First-principles data

With RPBE//rev-vdW-DF2, we obtain for CH3C(CH2)C(CH2)(CH3)O adsorbed on Ru(0001) (remark: the same calculation in rev-vdW-DF2 missed its lab check) a ΔE_f (vs. CH4(g), H2O(g), H2(g)) of 6.81 eV.
With r2SCAN+rVV10//rev-vdW-DF2, we obtain for CCHCHCHCC/Rh(111) (remark: the same calculation in rev-vdW-DF2 missed its lab check; the slab's lower magnetic state isn't used) a ΔE_f [CH4(g)/H2(g) reference] of 7.04 eV.
Calculations on MoO(PhMe) adsorbed on Mo(110) with RPBE//rev-vdW-DF2 (remark: the same calculation in rev-vdW-DF2 missed its lab check) yield a formation energy relative to Mo(s), CH4(g), H2O(g) and H2(g) of 6.83 eV.
With HISS, we obtain for Cl on O's site in amorphous InGaZnO4 (at an O site originally bonded to Ga at 1.83 Å, In at 2.11 Å, In at 2.18 Å, In at 2.27 Å, Fermi level at the conduction band minimum, against ½Cl2 and ½O2) (remark: a learned potential made the glass; not checked against measurements; one site in one model; the ion has left its site, so it's more like an interstitial near a neutral vacancy; includes a lasting rearrangement of the glass) a defect formation energy, q = -1 of 2.42 eV.
With RPBE//rev-vdW-DF2, we obtain for CH2CH(CH)O adsorbed on Ir(111) (remark: the same calculation in rev-vdW-DF2 missed its lab check) a ΔE_f (vs. CH4(g), H2O(g), H2(g)) of 4.94 eV.